First-principles data

r²SCAN+rVV10 predicts that Sn3GeTe4 in R-3m has a volume per atom of 31.2 Å^3/atom.

hybrid DFT (HSE06) gives BaBe5P4 in P-1 a calculated bandgap energy of 0.97 eV.

r²SCAN+rVV10 predicts that MnCu4C2S2 in P1 has a largest local moment of 4.21 Bohr magnetons, a net magnetization of 0.00 T, an unsigned degree of spin polarisation at EF of 0.00 % and an energy by which FM order is favored over the best competing order of -128 meV per magnetic atom.

DFT (r2SCAN) predicts that the (101) face of CrTh2N4 in I4/mmm has a specific surface energy of 1.38 J/m^2.

DFT (r2SCAN) gives Ca5LaCo6N6 in P-4m2 a volume per atom of 15.1 Å^3/atom.

PBEsol+DMFT at 600 K with a fixed double counting gives Pd6VSe2S6 in R3 (double counting: fixed, bands: pbesol, kelvin: 600) a relative DMFT spectral weight of the magnetic ions at the poorer gap edge (taken as 0 for no gap or a gap set by a wide band) of 0.00 %.

DFT (r2SCAN) predicts that Hg3IrO6 in R-3c has a shear modulus G of 19 GPa and an E-modulus of 49 GPa.

DFT (r2SCAN) predicts that NbGe5 in P4/mmm has a volume per atom of 19.0 Å^3/atom.

r²SCAN+rVV10 predicts that CuSn2Bi3 in P-3m1 has a formation energy from the elements of 0.17 eV atom⁻¹.

hybrid DFT (HSE06) predicts that Sr2MgRhO6 in I4/m has a volume per atom of 12.1 Å^3/atom.

r²SCAN+rVV10 predicts that Cu2Hg2SnO5 in P1 has a volume per atom of 13.1 Å^3/atom.

DFT (r2SCAN) gives CuSbSe in Pmn21 a shear modulus G of 22 GPa and an E-modulus of 60 GPa.